Calculated properties

Formula & Case & Method & Remark & Result \\
\hline
H transfer to the surface, Mo((CH$_{3}$)$_{3}$CN)2(N(CH$_{3}$)$_{2}$)2* → Mo(CH$_{3}$C(CH$_{2}$)(CH$_{3}$)N)((CH$_{3}$)$_{3}$CN)(N(CH$_{3}$)$_{2}$)2* + H*, on the (321) surface of molybdenum carrying 5.4 preadsorbed CH$_{3}$ per nm² & lateral cell area: 1.67 nm² & optB88-vdW//rev-vdW-DF2 & the same calculation in rev-vdW-DF2 missed its lab check on clean surfaces' barriers; the layer rearranges into a higher form than its reference, and a lower one may exist; an adsorbed state may be short-lived; the search may have missed a lower arrangement of the layer & reaction barrier measured from the adsorbed reactant 0.62 eV \\
reaction Ni(iPr-dad)2* → Ni(CH3CH(CH3)NCHCHNC(CH3)CH3)(iPr-dad)* + H* on Al/Ni-terminated NiAl(110) precovered with 4.9 C2H5 per nm² & 1.64 nm² cell, iPr-dad: 1,4-diisopropyl-1,4-diazabutadiene & r2SCAN+rVV10//rev-vdW-DF2 & the same calculation in rev-vdW-DF2 missed its lab check on clean surfaces' barriers; the barrier may be too high, as the path starts above the reactants' lowest state & reaction barrier measured from the adsorbed reactant 1.32 eV; energy of the activated complex relative to the reactant in the gas phase 0.54 eV; coverage-induced shift of the transition-state energy from its clean-surface value, both relative to the gas phase 1.50 eV \\
reaction Rh(Me-amd)(CO)2* → Rh(CO)2* + Me-amd* on Rh(111) precovered with 23.5 B per nm² & 1.57 nm² cell, Me-amd: N,N'-dimethylacetamidinate & r2SCAN+rVV10//rev-vdW-DF2 & the same calculation in rev-vdW-DF2 missed its lab check on clean surfaces' barriers; the surface itself rearranges; an adsorbed state may be short-lived; the layer has a lower arrangement that the search missed; the search may have missed a lower arrangement of the layer; DFT didn't follow the whole path; the slab's lower magnetic state isn't used & reaction barrier measured from the adsorbed reactant 0.63 eV \\
Cl transfer to the surface (MoO$_{2}$Cl$_{2}$* → MoO$_{2}$Cl* + Cl*) on the Si-terminated (112) slab of tetragonal MoSi$_{2}$ with a preadsorbed I layer of 5.6 atoms nm⁻² & lateral cell area: 1.24 nm² & RPBE//rev-vdW-DF2 & the surface itself rearranges; the layer rearranges into a higher form than its reference, and a lower one may exist; the search may have missed a lower arrangement of the layer; only an estimate, as no saddle converged; further bonds break past the saddle; the reactant is unbound in this method, so this means little & reaction barrier measured from the adsorbed reactant 0.50 eV \\